Crystal, Space group, Method, Result
B4 Co5 Y2, Fmmm, r2SCAN, imaginary dielectric function ε2 (interband only) at 3 eV 11; imaginary dielectric function ε2 (interband only) at 5 eV 8.2
La1 Si2, C2/m, r2SCAN, imaginary dielectric function ε2 (interband only) at 0.5 eV 57; imaginary dielectric function ε2 (interband only) at 0.75 eV 46; imaginary dielectric function ε2 (interband only) at 1 eV 41; imaginary dielectric function ε2 (interband only) at 1.25 eV 27; imaginary dielectric function ε2 (interband only) at 1.5 eV 20; imaginary dielectric function ε2 (interband only) at 2 eV 15
Au1 Cs1 O8 Se2, C2/m, r2SCAN, ⟨V_Bader⟩(Cs) 36.3 Å^3; ⟨V_Bader⟩(Au) 18.1 Å^3; ⟨V_Bader⟩(Se) 8.2 Å^3; ⟨V_Bader⟩(O) 16.0 Å^3
Au1 Cs5 O2 Po1, P4/mmm, r2SCAN+rVV10, effective mass of electrons 0.93 mₑ
Ac1 In1 O6 Pu1, P-31c, r2SCAN+U, per-atom electron population of the occupied In(5s) states 0.5; barycentre of the filled part of the In 5s band referenced to the valence band edge Ev -5.47 eV; per-atom electron population of the occupied In(5p) states 0.7; barycentre of the filled part of the In 5p band referenced to the valence band edge Ev -3.48 eV; per-atom electron population of the occupied Ac(6d) states 0.9; barycentre of the filled part of the Ac 6d band referenced to the valence band edge Ev -2.85 eV
Mg17 Pd1 Zn11, Cm, r2SCAN, ⟨V_Bader⟩(Mg) 7.7 Å^3; ⟨V_Bader⟩(Pd) 40.6 Å^3; ⟨V_Bader⟩(Zn) 32.0 Å^3
Au2 Bi1 Cs4 Sb1, Amm2, r2SCAN+rVV10 shifted to the HSE06 gap, "refractive index n along [100] at λ = 589 nm 4.19; b-axis refractive index at 589 nm 2.64; n (E ∥ c, λ = 589 nm) 4.02"
NiCr(PO4)2, P21/m, r2SCAN+U, C46 2.0 GPa
Ag1 As1 Hg2 O4, Pbam, r2SCAN, mean Bader effective charge QB of Ag 0.51 e; mean Bader effective charge QB of Hg 0.70 e; mean Bader effective charge QB of As 2.80 e; mean Bader effective charge QB of O -1.18 e
Ag3 S4 Si1, Pmn21, HSE06, theoretical band gap 0.00 eV
Fe1 Te2 Zr6, P-62m, r2SCAN, per-atom electron population of the occupied Te(5p) states 4.2; centre of gravity of the occupied Te 5p states with respect to the Fermi energy -5.14 eV
Zn2HfF8, C2/m, r2SCAN, C44 26.7 GPa; C55 17.4 GPa; C66 20.0 GPa; C15 -27.4 GPa; C25 -3.6 GPa; C35 -5.7 GPa
Cl6 K2 Mg1 Sr1, P21/c, r2SCAN+rVV10, ΔHf -2.46 eV per atom
Fe1 Mo2 Pt1, P4/mmm, r2SCAN, electronic DOS at the Fermi energy 0.70 per eV per atom
Cd3 Cl2 O6 Te2, C2/m, r2SCAN+rVV10 shifted to the HSE06 gap, static refractive index n(0) 1.95; clamped-ion dielectric permittivity ε(∞) 3.80; index of refraction at 589 nm 2.00; optical anisotropy Δn in the long-wavelength limit 0.107; optical anisotropy Δn (589 nm) 0.118; Abbe number (νd) 25
Ga1 Ni1 Rh1 V1, I-4m2, r2SCAN, magnitude of the Ni quadrupole coupling constant 3.86 MHz; highest Ni NQR frequency 1.93 MHz; EFG Vzz (Rh) -1.26 ×10²¹ V/m²; η of the EFG at Rh 0.00; EFG Vzz (Ga) 2.48 ×10²¹ V/m²; η of the EFG at Ga 0.00